Cd4ZnS4Se in R3m was studied in PBEsol, where its elastic-constant Debye temperature T_D equals 227.9 K.